{"compound": "a-SiO2 with 4.1 Si-CH3 groups/nm²", "system": "etch step (*O)2Si(CH3)2 + HF(g) → (*O)2SiF(CH3) + CH4(g) (HF replacing CH3), at the silicon atom that originally has 1.64 and 1.65 Å Si-O bonds and 1.84 and 1.85 Å Si-C bonds, losing the 1.84 Å bond, 1.45 nm² per cell", "method": "transition-state theory on HSE06-D3(BJ)//r2SCAN+rVV10", "remark": "r2SCAN+rVV10 missed its lab check on barriers; may include the release of crowding strain; one patch of a glass that a learned potential made; one site of one small amorphous model", "log10 of the rate of crossing the barrier in s⁻¹ (from the gas at 1 Torr, per free site, 25 °C)": -23.3, "log10 of the rate of crossing the barrier in s⁻¹ (from the gas at 1 Torr, per free site, 250 °C)": -12.3, "log10 of the rate of crossing the barrier in s⁻¹ (from the gas at 1 Torr, per free site, 600 °C)": -6.3, "log10 of the rate constant of crossing the barrier in s⁻¹ (from the adsorbed state, 25 °C)": -19.8, "log10 of the rate constant of crossing the barrier in s⁻¹ (from the adsorbed state, 250 °C)": -6.4, "log10 of the rate constant of crossing the barrier in s⁻¹ (from the adsorbed state, 600 °C)": 0.7}
{"compound": "H-terminated Si(110) (one H per surface Si atom)", "system": "etch step (*Si)(*SiH)2SiF + HCl(g) → (*SiH)2SiClF + *SiH (HCl breaking the Si-Si back bond), cell area 1.25 nm²", "method": "transition-state theory on rev-vdW-DF2//r2SCAN+rVV10", "remark": "r2SCAN+rVV10 missed its lab check on barriers", "log10 of the rate of crossing the barrier in s⁻¹ (from the gas at 1 Torr, per free site, 25 °C)": -25.6, "log10 of the rate of crossing the barrier in s⁻¹ (from the gas at 1 Torr, per free site, 250 °C)": -13.4, "log10 of the rate of crossing the barrier in s⁻¹ (from the gas at 1 Torr, per free site, 600 °C)": -6.7, "log10 of the rate constant of crossing the barrier in s⁻¹ (from the adsorbed state, 25 °C)": -19.8, "log10 of the rate constant of crossing the barrier in s⁻¹ (from the adsorbed state, 250 °C)": -6.3}